Computed values

When CRe2Si2Y2 in No. 12 (pressure: 9 GPa) is calculated with PBEsol, the average DOS within approximately ±0.2 eV of the Fermi level is 0.514 states/eV per atom.

When FeMoTi6 in No. 139 (ε_[001] = +2.25%, uniaxial) is calculated with r²SCAN, the average DOS within approximately ±0.2 eV of the Fermi level is 1.236 states/eV per atom, the strain energy per atom is 2.999 meV per atom and the uniaxial stress (+ tensile, − compressive) is 3.078 GPa.

When Al3B2Sb5 in No. 119 is calculated with PBEsol (remark: doubtful: the gap is so narrow that the bands may be crossed or inverted), the computed minimum direct energy gap is 0.090 eV.

When Pd10CdGaAs2 in Pmmm (-1% biaxial strain in the (100) plane) is calculated with r²SCAN, the lattice parameter along the a axis is 4.031 Å, the unit cell dimension b is 6.915 Å, the unit-cell edge length c is 7.891 Å, the calculated density is 10.54 g/cc, the mean distance to the closest neighbouring atom is 2.561 Å and the d_min(Cd–first shell) is 2.819 Å.